compound; case; method; remark; IP [eV]
ordered SnS1.5Se0.5; two-dimensional structure; DFT-PBE; doubtful; 6.10
V2MoO8; sheet; DFT (LDA); doubtful; 8.71